Simulation summary

r2SCAN meta-GGA gives the (100) face of tetragonal CuZrP2 [P4/nmm, #129] (d_slab = 7.1 Å) a N(E) within ~0.2 eV of EF of 0.285 states/eV per atom.
DFT (PBEsol) predicts that the (11-20) face of rhombohedral RuPt2Al4 [R-3m, #166] (d_slab = 10.5 Å) has a N(E) within ~0.2 eV of EF of 0.446 states/eV per atom.
rev-vdW-DF2 predicts that the (11-20) face of rhombohedral SrMgPd4Sn2 [R-3m, #166] (d_slab = 11.3 Å) (remark: doubtful) has a N(E) within ~0.2 eV of EF of 0.480 states/eV per atom.
r2SCAN meta-GGA gives the (10-10) surface of Mg3La3AuIn2 [P-62m] (13.3 Å film) a N(E) within ~0.2 eV of EF of 1.039 states/eV per atom.
r²SCAN+SOC predicts that the (100) face of orthorhombic HfV2P [Cmcm, #63] (d_slab = 5.0 Å) has a N(E) within ~0.2 eV of EF of 1.015 states/eV per atom.
DFT (PBEsol) predicts that orthorhombic YZn2Ge2 [Cmcm, #63] has a N(E) within ~0.2 eV of EF of 0.293 states/eV per atom.
DFT-LDA gives the (100) face of orthorhombic TiMo6 [Fmmm, #69] (d_slab = 7.8 Å) a N(E) within ~0.2 eV of EF of 0.992 states/eV per atom.
HSE06 hybrid DFT gives the (100) face of tetragonal RhCo8 [I4/mmm, #139] (d_slab = 14.9 Å) a N(E) within ~0.2 eV of EF of 0.307 states/eV per atom, a DOS spin polarization near EF of -32.48 % and a maximum local spin moment of 2.255 Bohr magnetons.
MS0 gives the (11-20) face of trigonal VWAl [P3m1, #156] (d_slab = 10.8 Å) a N(E) within ~0.2 eV of EF of 0.743 states/eV per atom.
HSE06 hybrid DFT predicts that Pt2Au2Cu3 [P-1] has a N(E) within ~0.2 eV of EF of 0.276 states/eV per atom.
r²SCAN+D3(BJ) predicts that monoclinic Hf2VSe3Te3 [Cm, #8] has a N(E) within ~0.2 eV of EF of 0.314 states/eV per atom, a DOS spin polarization near EF of 44.76 % and a maximum local spin moment of 1.743 Bohr magnetons.
WC predicts that a (110)-oriented film of Mg3Ir2Ag (thickness ≈ 11 Å, indices referred to the ordered cell) has a N(E) within ~0.2 eV of EF of 0.471 states/eV per atom.
DFT-LDA predicts that the (001) face of tetragonal BaIr4Si4 [I4/m, #87] (d_slab = 8.2 Å) has a N(E) within ~0.2 eV of EF of 0.503 states/eV per atom.
DFT (PBEsol) predicts that the (10-10) face of trigonal Mn2Ga2Sn [P-3m1, #164] (d_slab = 7.5 Å) has a N(E) within ~0.2 eV of EF of 0.529 states/eV per atom, a DOS spin polarization near EF of -19.75 % and a maximum local spin moment of 3.299 Bohr magnetons.
HSE06 hybrid DFT gives a 2D sheet of rhombohedral Ag2TcBr6 [R-3, #148] (1 ML) (remark: doubtful: the cells may be in different spin or electronic states, so their differences needn't come from the stated change) a N(E) within ~0.2 eV of EF of 0.779 states/eV per atom.
r²SCAN+SOC gives trigonal Fe2Te [P-3m1, #164] a N(E) within ~0.2 eV of EF of 0.590 states/eV per atom, a maximum local spin moment of 2.754 Bohr magnetons and a max. abs. orbital moment on a single atom of 0.063 Bohr magnetons.
SOGGA gives the (110) face of tetragonal Fe2PtAl3 [P4/mmm, #123] (d_slab = 8.2 Å) a N(E) within ~0.2 eV of EF of 0.678 states/eV per atom, a DOS spin polarization near EF of -48.98 % and a maximum local spin moment of 1.950 Bohr magnetons.
r²SCAN+SOC predicts that monoclinic Ru3Pt2Ag [Cm, #8] has a N(E) within ~0.2 eV of EF of 1.060 states/eV per atom.
vdW-DF-C09 gives the (001) surface of Pt2Ni [I41/amd] (11.4 Å film) a N(E) within ~0.2 eV of EF of 1.629 states/eV per atom, a DOS spin polarization near EF of -49.89 % and a maximum local spin moment of 0.835 Bohr magnetons.
DFT (PBEsol) gives the (100) surface of In2Te [Cmcm] (4.3 Å film) (remark: doubtful) a N(E) within ~0.2 eV of EF of 0.316 states/eV per atom.
HSE06 hybrid DFT predicts that the (110) face of tetragonal Ti3Ni5 [P4/mmm, #123] (d_slab = 4.3 Å) has a N(E) within ~0.2 eV of EF of 0.582 states/eV per atom.
v2-sregTM gives the (11-20) face of trigonal TiV3C2P2 [P3m1, #156] (d_slab = 6.1 Å) a N(E) within ~0.2 eV of EF of 0.676 states/eV per atom.
r2SCAN meta-GGA gives the (010) surface of Mg8Ag2In [Imm2] (21.3 Å film) a N(E) within ~0.2 eV of EF of 0.343 states/eV per atom.
r²SCAN+SOC gives the (100) face of tetragonal YIr2GaSi [P4/nmm, #129] (d_slab = 10.2 Å) a N(E) within ~0.2 eV of EF of 0.605 states/eV per atom.
r²SCAN+SOC predicts that tetragonal TiNb [P4/mmm, #123] has a N(E) within ~0.2 eV of EF of 1.415 states/eV per atom and a mean Fermi velocity ⟨vF⟩ of 4.234 10⁵ m/s.
DFT (PBEsol) predicts that the (100) face of orthorhombic IrAgGe2 [Pmn2_1, #31] (d_slab = 5.5 Å) has a N(E) within ~0.2 eV of EF of 0.496 states/eV per atom.
r2SCAN meta-GGA predicts that a (10-10) film of Sc3IrGa2Al3 (about 12 Å thick (on the ordered crystal's own axes), with Sn for the outermost Ga) (remark: doubtful: the average over energy may be far from the value at the Fermi level itself, and can even change the other way) has a N(E) within ~0.2 eV of EF of 0.625 states/eV per atom.
HSE06 hybrid DFT predicts that tetragonal Ti3GaC [P4/mbm, #127] has a N(E) within ~0.2 eV of EF of 0.423 states/eV per atom.
DFT (PBEsol) gives the (11-20) face of trigonal NiCuSb2 [P-3m1, #164] (d_slab = 6.1 Å) a N(E) within ~0.2 eV of EF of 0.546 states/eV per atom.
DFT (PBEsol) predicts that the (110) face of orthorhombic TiSe [Pnma, #62] (d_slab = 7.5 Å) has a N(E) within ~0.2 eV of EF of 0.862 states/eV per atom.
vdW-DF3-opt1 gives Y2Rh2In [Immm] a N(E) within ~0.2 eV of EF of 0.626 states/eV per atom.
r²SCAN+D3(BJ) gives the (10-10) surface of Ag5Cu4 [P31m] (12.4 Å film) a N(E) within ~0.2 eV of EF of 0.276 states/eV per atom.